Simulation summary

With r²SCAN+rVV10, we obtain for orthorhombic Zr₆FeCo₅ [Cmmm] a volume of 16.3 Å³/atom.
With HSE, we obtain for a neutral niobium vacancy defect in orthorhombic ordered Ta₀.₅Nb₀.₅W₀.₅Mo₀.₅ [Cmm2] (36-atom simulation cell, with respect to the elemental phases) (remark: doubtful: it includes the strain energy of another functional's geometry) a formation energy of 4.04 eV.
With LDA, we obtain for bcc V a density of states within about 0.4 eV of the Fermi level of 1.597 states/eV per atom.
With r²SCAN, we obtain for the rhombohedral ordered Ba₀.₅Sr₀.₅Se₀.₅Te₀.₅(112̄0) surface [R3m] (slab thickness = 7.0 Å) a mean distance to the nearest neighbour of 3.179 Å, a distance between the film's outermost nuclei of 5.038 Å and a shortest distance between two atoms of 3.076 Å.